| formula | symmetry | method | theoretical minimum direct energy gap [eV] |
|---|---|---|---|
| CaZn4O5 | P3m1 | hybrid DFT (HSE06) | 2.03 |